First-principles data

With RPBE//rev-vdW-DF2, we obtain for the reaction H2O* + O* → 2 OH* on Mo(110) precovered with 10.7 O per nm² (1.12 nm² cell) (remark: the layer has a lower arrangement that the search missed) an activation barrier for the back reaction starting from separately adsorbed products of 0.75 eV and a change in transition-state energy from the clean surface, with both energies relative to the gas of 0.68 eV.